Computed values

- monoclinic ErNa3Sb2Te6 in C2/m: r2SCAN+rVV10 shifted to the HSE06 gap (remark: 4f levels left out) calculated offset of the absorption onset above the band gap 0.31 eV, photon energy at which the direct absorption coefficient reaches 10 μm⁻¹ 2.07 eV, ideal solar cell efficiency η (thickness L = 0.5 μm, direct absorption) 17.6 %
- monoclinic thallium terbium holmium selenide Tl2TbHoSe4 in P2/m: r2SCAN+rVV10 shifted to the HSE06 gap (remark: 4f levels left out) calculated offset of the absorption onset above the band gap 1.18 eV, photon energy at which the direct absorption coefficient reaches 10 μm⁻¹ 3.45 eV, α_direct at λ = 589 nm 0.00 per μm, ideal solar cell efficiency η (thickness L = 0.5 μm, direct absorption) 3.6 %
- Bi2OS2 in Cmc21: r2SCAN shifted to the HSE06 gap + SOC calculated offset of the absorption onset above the band gap 0.35 eV, photon energy at which the direct absorption coefficient reaches 10 μm⁻¹ 2.14 eV, α_direct at λ = 589 nm 8.2 per μm, ideal solar cell efficiency η (thickness L = 0.5 μm, direct absorption) 21.6 %
- Tl2MnUCl8 in P2/m: r2SCAN+U+rVV10 shifted to the HSE06 gap calculated offset of the absorption onset above the band gap 0.71 eV, photon energy at which the direct absorption coefficient reaches 10 μm⁻¹ 4.91 eV, α_direct at λ = 589 nm 0.00 per μm, ideal solar cell efficiency η (thickness L = 0.5 μm, direct absorption) 3.3 %
- monoclinic lithium manganese uranium selenide Li3Mn2USe6 in C2/m: r2SCAN shifted to the HSE06 gap calculated offset of the absorption onset above the band gap 0.19 eV, photon energy at which the direct absorption coefficient reaches 10 μm⁻¹ 1.61 eV, α_direct at λ = 589 nm 21 per μm, ideal solar cell efficiency η (thickness L = 0.5 μm, direct absorption) 28.5 %
- trigonal cesium lithium ruthenium chloride Cs2LiRuCl6 in P-3m1: r2SCAN+rVV10 shifted to the HSE06 gap calculated offset of the absorption onset above the band gap 0.12 eV, photon energy at which the direct absorption coefficient reaches 10 μm⁻¹ 4.23 eV, α_direct at λ = 589 nm 0.00 per μm, ideal solar cell efficiency η (thickness L = 0.5 μm, direct absorption) 8.6 %
- tetragonal BaBiFSe2 in P4/nmm: r2SCAN shifted to the HSE06 gap + SOC calculated offset of the absorption onset above the band gap 0.00 eV, photon energy at which the direct absorption coefficient reaches 10 μm⁻¹ 1.16 eV, α_direct at λ = 589 nm 71 per μm, ideal solar cell efficiency η (thickness L = 0.5 μm, direct absorption) 18.1 %
- perovskite SrTaO2N in I4/mcm: r2SCAN shifted to the HSE06 gap calculated offset of the absorption onset above the band gap 0.16 eV, photon energy at which the direct absorption coefficient reaches 10 μm⁻¹ 2.61 eV, α_direct at λ = 589 nm 0.0090 per μm, ideal solar cell efficiency η (thickness L = 0.5 μm, direct absorption) 16.9 %
- triclinic C15H12F3N3 in P-1: r2SCAN+rVV10 shifted to the HSE06 gap calculated offset of the absorption onset above the band gap 0.01 eV, photon energy at which the direct absorption coefficient reaches 10 μm⁻¹ 3.18 eV, α_direct at λ = 589 nm 0.00 per μm, ideal solar cell efficiency η (thickness L = 0.5 μm, direct absorption) 3.0 %
- orthorhombic strontium gold phosphide SrAu2P4 in Fddd: r2SCAN shifted to the HSE06 gap calculated offset of the absorption onset above the band gap 0.88 eV, photon energy at which the direct absorption coefficient reaches 10 μm⁻¹ 2.03 eV, α_direct at λ = 589 nm 13 per μm, ideal solar cell efficiency η (thickness L = 0.5 μm, direct absorption) 5.0 %
- Ba2BiSbS5 in Cmc21: r2SCAN+rVV10 shifted to the HSE06 gap calculated offset of the absorption onset above the band gap 1.08 eV, photon energy at which the direct absorption coefficient reaches 10 μm⁻¹ 2.10 eV, α_direct at λ = 589 nm 10 per μm, ideal solar cell efficiency η (thickness L = 0.5 μm, direct absorption) 7.1 %
- orthorhombic strontium scandium indium telluride Sr2ScInTe5 in Cmc21: r2SCAN+rVV10 shifted to the HSE06 gap calculated offset of the absorption onset above the band gap 0.15 eV, photon energy at which the direct absorption coefficient reaches 10 μm⁻¹ 2.44 eV, α_direct at λ = 589 nm 6.9 per μm, ideal solar cell efficiency η (thickness L = 0.5 μm, direct absorption) 25.7 %